hydroxylated monoclinic HfO2(001), with 7.6 bridging OH per nm², reaction O-H* + O-SiH2(NEt2)* → (O)2SiH2* + HNEt2 (later ligand exchange; following O-H* + SiH2(NEt2)2 → O-SiH2(NEt2)* + HNEt2; the grafted Si is bonded to one O of the surface), 1.06 nm² cell / r²SCAN+rVV10 / zero-point energy correction to the activation energy 0.04 eV / zero-point vibrational energy correction to the reaction energy with the products separated 0.00 eV